GaAl2PAs2 in #156, Cu_i^0 defect, 24-atom cell | DFT (PBE) | maximum displacement of a host atom from its unrelaxed position 0.117 angstrom
TaNbO5 in C2/m, neutral Nb vacancy, 28-atom cell | DFT (PBE) | maximum displacement of a host atom from its unrelaxed position 3.087 angstrom
B2Te5 in #87, Cu_i^0 defect, 28-atom cell | DFT (PBEsol) | maximum displacement of a host atom from its unrelaxed position 0.066 angstrom
LiZnN in F-43m, neutral N interstitial, 48-atom cell | DFT (PBE) | maximum displacement of a host atom from its unrelaxed position 0.716 angstrom